Simulation summary

formula, symmetry, case, theory, remark, result, experimental value
V2NbCN2, "Imm2, no. 44", -, PBEsol, -, Debye temperature derived from elastic moduli 752.3 K, -
Ga3Al2Sb5, "I-4m2, no. 119", -, r2SCAN, -, atomic volume 29.1 Å3/atom, -
HgZn4S4Se, "Imm2, no. 44", -, PBEsol, doubtful, static k value 11.8, -
MoB2 (molybdenum diboride), "Pmmn, no. 59", -, PBEsol, -, E_f -0.39 eV/atom, MoB2 (phase not stated): formation enthalpy -23 kcal/mol (298 K)
TlIn4IBr4, "Imm2, no. 44", -, HSE06, -, atomic volume 39.0 Å3/atom, -
Ta2Mo, "P-3m1, no. 164", -, HSE06, -, "single-crystal elastic constant C33 273.5 GPa; single-crystal elastic constant C44 67.82 GPa; Poisson's ratio from the Hill-averaged bulk and shear moduli 0.407; aggregate compressional wave velocity V_P 4.427 km/s; speed of sound (shear waves, polycrystal) 1.751 km/s; Debye temperature derived from elastic moduli 229.6 K", -
TiNiSi, "P4/nmm, no. 129", -, PBEsol, -, lowest zone-centre optic mode frequency (negative when imaginary) 171.6 cm-1; phonon-induced electrical resistivity parallel to the basal plane at 300 K 31.40 μΩ-cm; phonon-limited resistivity along the c axis at 300 K 37.25 μΩ-cm; total EPC strength λ 0.166; 300 K electron mean free path 8.650 nm, -
ZrScRh10, "C2/m, no. 12", uniaxial strain ε = -2.25% along [100], PBEsol, -, calculated bandgap 0.00 eV, -
MgLaScZrO, "Pmmm, no. 47", -, r2SCAN, -, atomic volume 20.8 Å3/atom, -
ferroelectric LN, "R3c, no. 161", -, r2SCAN, -, static k value 34.4, "static permittivity 28 (single crystal, 298 K, component along modulating field)"
SnSi5, "Cmc2_1, no. 36", -, MGGAC, -, calculated smallest valence-to-conduction band gap at the same k-point 0.966 eV, -
Cd2SnSiAs4, "I-42m, no. 121", uniaxial strain ε = +3.6% along [100], PBEsol, -, lowest zone-centre optic mode frequency (negative when imaginary) 43.83 cm-1, -